Calculated properties

CoCuAl(110) slab (I4mm), 10.0 Å slab; DFT (PBEsol); vacuum work function: 4.81 eV
hcp Ru, Co<sub>Ru</sub>, 4.17% Co doping; DFT (PBE); lattice constant a: 2.711 angstrom; c-axis lattice parameter: 4.279 angstrom; average bond length at the dopant site (12 nearest neighbors): 2.666 angstrom; change in average atomic volume: -0.887 %